First-principles data

compound & space group & system & functional & remark & result \\
\hline
Ta3Te2 & I4/mmm & sheet, 1 layer & rMS-RPBEl & doubtful & vacuum work function 3.57 eV \\
GeSi2N4 & P21/m & - & DFT (r2SCAN) & - & a 7.726 Å; unit cell dimension b 2.960 Å; c-axis length 7.762 Å; cell angle beta (conventional cell) 119.7 deg \\
Ag$_{3}$Cu & - & (0001) film, t ≈ 9 Å, outermost Ag atoms replaced with Mg & hybrid DFT (HSE06) & - & calculated bandgap energy 0.00 eV \\
Co$_{3}$RhAs$_{4}$P$_{4}$ & #1 & - & DFT (PBEsol) & - & electron band mass 0.81 mₑ \\
SrCa$_{2}$Zn$_{2}$ & #65 & (1 0 0)-oriented surface, 4.4 Å thick film & hybrid DFT (HSE06) & - & calculated bandgap energy 0.00 eV \\
Zr$_{2}$Rh$_{25}$ & #166 & far configuration & DFT (LDA) & - & mean density of states in a window of roughly ±0.4 eV centred on E$_{F}$ 1.313 states/eV per atom \\
Ba$_{2}$Au$_{4}$Ga$_{3}$Sn & #115 & neutral Ba vacancy, supercell size: 30 atoms & hybrid DFT (HSE06) & - & mean density of states in a window of roughly ±0.4 eV centred on E$_{F}$ 0.375 states/eV per atom \\
Fe$_{2}$CoPt$_{3}$Ni$_{2}$ & #47 & neutral Ni vacancy (next to 4 Co, 4 Fe and 4 Pt), supercell size: 32 atoms & DFT (r2SCAN) & - & mean radial displacement of the defect's first coordination shell (positive outward) -0.013 Å; max. displacement of host atoms 0.050 Å \\